Formula & Symmetry & Case & Functional & Remark & Result \\
\hline
FeIrCo4(1 1 0) & Pmmm & slab thickness = 4.1 Å & DFT-HSE06 & not the ground state & theoretical band gap 0.0 eV \\
RbAgS3 & - & (001) film, about 10 Å thick (on the ordered crystal's own axes), with O for the outermost S & sX-LDA & - & electron affinity 3.0 eV \\
TaGe2 (tantalum digermanide) & P6222 & Na-on-Ta substitution, x_Na = 11.1% & DFT-HSE06 & - & density of states within about 0.4 eV of the Fermi level 0.256 states/eV per atom \\
Ta5C2N3 & Cm & - & HSEsol+SOC & - & density of states within about 0.4 eV of the Fermi level 0.383 states/eV per atom \\
Zn2SbNi3O8 & R-3m & Au-on-Zn substitution, 1 of 4 replaced & OFR2 & not the ground state & density of states within about 0.4 eV of the Fermi level 0.288 states/eV per atom; spin polarisation near the Fermi level 88.83 %; net spin moment of the cell 9 μB; largest spin moment on one atom 1.311 μB \\
BaRh2GaAs & I4mm & (100) surface, 4.2 Å film & DFT-PBEsol & - & work function 4.5 eV \\
Ti3FePd12 & P-6m2 & neutral Fe on the Ti site (site 2 of 2), 48-atom host supercell & DFT-r2SCAN & - & density of states within about 0.4 eV of the Fermi level 0.492 states/eV per atom; spin polarisation near the Fermi level -9.77 %; net spin moment of the cell 18.38 μB; largest spin moment on one atom 3.686 μB \\
BiSbTe3 & R3m & 2D sheet, 1-layer slab & PBEsol+D3 & - & ionization potential 5.2 eV \\
Cs3RbNa2As2(11-20) & P3m1 & slab thickness = 10.8 Å & DFT-HSE06 & - & theoretical smallest direct gap 0.621 eV \\
WIr2In(1 1 0) & P4/mmm & slab thickness = 16.1 Å & OFR2 & doubtful: it includes the strain energy of another functional's geometry & surface energy 2.2 J/m2 \\
Pt8PdCu2 & C2/m & - & PET-OMAD-S (machine-learned potential) & - & bulk modulus 242 GPa \\
Y2MnZrS6 & R3 & - & DFT-r2SCAN & - & lattice constant a 6.670 Å; lattice constant c 17.89 Å \\
CaZnSbH & R-3m & - & DFT-PBEsol & - & electron effective mass 0.53 m_e \\
ZrRuRhGa & F-43m & (110) surface, 8.8 Å film & PET-OMat-S (machine-learned potential) & - & surface energy 1.8 J/m2 \\
ZnRhF6 & R-3 & - & DFT-PBEsol & - & density of states within about 0.2 eV of the Fermi level 0.825 states/eV per atom; spin polarisation near the Fermi level -95.31 %; largest spin moment on one atom 0.571 μB \\
Co2Cu2Al(1 0 1) & I4/mmm & slab thickness = 8.2 Å & HISS & doubtful: it includes the strain energy of another functional's geometry & surface energy 1.3 J/m2 \\